{"compound": "VNbO4", "space_group": "P21, No. 4", "system": "uniaxial [100] strain of +3%", "method": "SevenNet-0 (machine-learned potential)", "volume [A^3/atom]": 11.8}
{"compound": "Au2ZnGeS4", "space_group": "I-42m, No. 121", "system": "P = 6 GPa", "method": "PBEsol", "a-axis lattice constant [angstrom]": 5.208, "crystallographic density Dx [g cm⁻³]": 7.006, "average distance from each atom to its closest neighbor [angstrom]": 2.287, "d_min(S–first shell) [angstrom]": 2.232, "longest S bond length in the first coordination shell [angstrom]": 2.424, "volumetric change [%]": -6.453}
{"compound": "Ta2NbGe6", "space_group": "C222, No. 21", "method": "PBE", "volume [A^3/atom]": 16.4}
{"compound": "TlS", "space_group": "I4/mcm, No. 140", "method": "PBE", "remark": "doubtful", "density of states within about 0.4 eV of the Fermi energy [states/eV per atom]": 0.255}
{"compound": "Ni3Cu3Al2", "space_group": "P-4m2, No. 115", "system": "under biaxial strain of -0.5% in the (110) plane", "method": "EAM (force field)", "strain energy [meV/atom]": 0.231, "average in-plane normal stress (+ tensile, − compressive) [GPa]": -0.588}
{"compound": "Hf3Ti5N8", "space_group": "P2/m, No. 10", "system": "under biaxial strain of +2% in the (001) plane", "method": "PBEsol", "density of states within about 0.4 eV of the Fermi energy [states/eV per atom]": 0.395, "strain energy [meV/atom]": 12.38, "average in-plane normal stress (+ tensile, − compressive) [GPa]": 9.823}
{"compound": "TiCoGe", "space_group": "P-62m, No. 189", "method": "r²SCAN", "density of states within about 0.2 eV of the Fermi energy [states/eV per atom]": 0.607, "electron spin polarization in an energy window around EF [%]": 17.76, "largest local spin magnetic moment μ_spin [μB]": 0.547}
{"compound": "K3Mn2Cl7", "space_group": "I4/mmm, No. 139", "method": "r²SCAN", "largest local spin magnetic moment μ_spin [μB]": 4.548}